RPBE//rev-vdW-DF2 gives CH3CH2OH(ads) → CH2CH2OH(ads) + H(ads) on Ir(111) at a PF3 precoverage of 2.9 nm⁻² (1.03 nm² cell) (remark: not checked against measurements) a ΔE of reaction with adsorbates at infinite separation of 0.35 eV.
PBEsol ΔSCF on r2SCAN+rVV10 geometries predicts that a surface O atom (bonded to H and Hf, and to Hf of the adsorbate; accepting an H bond from O; 1.7 Å below the adsorbate-free surface's top heavy atom) beside the adsorbed product of the step O-Hf(C5H5)(NMe2)2* + H2O → O-Hf(C5H5)(NMe2)(OH)* + HNMe2 (earlier: HfCp(NMe2)3 binds at O-H and loses NMe2 as HNMe2) on am-HfO2 with a surface OH concentration of 6.7 per nm² (coverage 0.84 per nm²) (remark: its lab check passed, but had no case like this; one small patch, and a learned potential made the glass; the product may have lower forms) has an O 1s binding energy (referenced to the vacuum level of the adsorbate-free surface, calibrated to one measured line) of 535.84 eV and an O 1s CLS relative to the substrate component of 1.33 eV.
PBE0-D3(BJ)//ωB97X-D3(BJ) gives the product complex of the gas-phase protolysis MnCp2 + HBr → MnCpBr + CpH (sextet) (remark: not checked against measurements; a ground state's spin is unsure) an enthalpy at 298 K with respect to the infinitely separated reactants of -101.7 kJ mol⁻¹.
DD-PBE0 gives O_i in amorphous Ga2O3 (at a site where it rests at charge 0 as a peroxide ion, with O bonded to Ga at 1.93 Å, Ga at 1.95 Å, and O bonded to Ga at 1.93 Å, Fermi level at the conduction band minimum, against ½O2) (remark: a learned potential made the glass; not checked against measurements, and a related check on crystals missed; one site in one model; includes a lasting rearrangement of the glass) an energy required to form the defect in charge state -2 of -3.31 eV.
HISS predicts that near-interfacial V_O defect containing 2 added F atoms, m-HfO2(001) on a-SiO2 (1.5 Å into the monoclinic HfO2 from interface 1) (remark: one site in one model; a lower state of another sort isn't counted; not checked against measurements) has a binding energy (positive if bound) relative to 2 free F atoms (Fermi level at the VBM of monoclinic HfO2) of 4.07 eV and a binding energy (positive if bound) relative to 2 free F atoms (Fermi level at mid-gap of monoclinic HfO2) of 10.58 eV.
RPBE on r2SCAN geometries predicts that a Hf dopant on an Al site in Al2Au (space group Fm-3m, cubic) (rich limits set by the pure elements or spontaneous vacancies, ignoring other compounds) (remark: not checked against measurements) has a solution energy of Hf under Au-rich conditions, relative to bulk Hf of 0.05 eV and a solution energy of Hf under Al-rich conditions, relative to bulk Hf of 0.68 eV.
ωB97M-V/C-PCM//B3LYP-D4 gives acid hydrolysis of the W–O bond in the WO3 cluster model WO2(OH)-OWO2OH by aqueous H3O⁺ (1 further explicit water, etchant at 1 mol/L, hydrolysis) (remark: this method missed its lab check; includes the metal's uptake of water; the metal may hold too few waters; with so few waters the separated reactants lie too high, so the etchant seems too reactive; forms with a further bridge, which can be much lower, were left out) a reactant-complex free energy at 25 °C, referenced to the free reactants of -15.5 kJ mol⁻¹ and a product-complex free energy at 25 °C, referenced to the free reactants of 55.4 kJ mol⁻¹.
rev-vdW-DF2 gives an ordered monolayer of the thiol C18H38S (R-SH → RS* + ½ H2, R = octadecyl) on unpassivated θ-TaN(0001), Ta-terminated (4.48 molecules per nm², 1 per cell) (remark: not checked against measurements; the uncoated surface has a lower, rebuilt form) a reaction energy per molecule relative to the uncoated surface and gas-phase molecules (negative = favorable) of -4.45 eV and a SAM formation energy per area vs the unfunctionalized surface and gas-phase precursor (favorable when negative) of -19.9 eV/nm².